First-principles data

Task: estimate the r2SCAN+rVV10 result for an SnS-type monolayer of PbGeSSe (Ge and S above, Pb and Se below) (in a form with the polar displacement along the diagonal, on its own relaxed lattice) (remark: not checked against measurements).
Answer: E − E<sub>polar</sub> 57.87 meV per 4-atom cell